{"formula": "entrance-channel complex of the gas-phase W(NH2)3F3 + NH3 → W(NH2)4F2 + HF protolysis", "case": "singlet state", "xc": "ωB97X-D3(BJ)", "H–F distance (bond formed in the reaction) [Å]": 2.26, "Mayer bond order (MBO) of the H–F bond created during the reaction": 0.00}